Calculated properties

Compound, Space group, Case, Method, WF [eV]
Sc2Ti2Sn2N, "I4/mmm, tetragonal", "(001) surface, 7.4 Å film", r2SCAN+rVV10, 3.70